Calculated properties

formula	space group	method	result
Ba₃NiTe₄	P6̄m2	r²SCAN	density ρ 4.39 g/cm³; formation energy ΔEcp relative to the most competing phases 245 meV atom⁻¹; cohesive energy of the solid 3.88 eV/atom
Zr₂Cr₃Si₅	P4/mnc	r²SCAN	density ρ 5.47 g/cm³; formation energy ΔEcp relative to the most competing phases 94 meV atom⁻¹; cohesive energy of the solid 4.96 eV/atom; density of states at the Fermi level 0.44 per eV per atom
Ba₅PbNb₂S₁₀	Fmm2	r²SCAN	average volume per atom 27.7 Å³/atom
Th₅Co₉Si₁₁	I4̄	r²SCAN	net magnetic moment μ 0.27 μB per atom
Ag3PdGaO4	P21/m	r²SCAN	average volume per atom 13.2 Å³/atom
γ-iron(III) oxide-hydroxide	Cmc2₁	r2SCAN+U+rVV10	net magnetic moment μ 0.00 μB per atom
Ti₂Nb₆O₁₁	C2/m	r2SCAN+U	theoretical Eg (direct) 0.97 eV
Nb₅N₄	Cm	r²SCAN	enthalpy of formation -1.16 eV/atom